Simulation summary

CuAl5S8 (F-43m) / a model fitted to full electron-phonon transport (PBEsol, on bands fitted to HSE06's, with spin-orbit coupling) (remark: not converged) / p-type PF_max 17 μW/(cm K²)
CdGeP2 chalcopyrite / a model fitted to full electron-phonon transport (PBEsol, on bands fitted to HSE06's, with spin-orbit coupling) / p-type PF_max 15 μW/(cm K²)
Al2TeS2 (I41md) / a model fitted to full electron-phonon transport (PBEsol, on bands fitted to HSE06's, with spin-orbit coupling) / p-type PF_max 5 μW/(cm K²)